DFT results

| crystal | space group | method | remark | energy of formation [eV/atom] |
|---|---|---|---|---|
| PdNiInSb | P4mm | LDA | doubtful: it includes the strain energy of another functional's geometry | -0.17 |